Computed values

Crystal, Functional, Formation energy [eV per atom]
reedmergnerite (BNaO8Si3), r2SCAN+rVV10, -2.90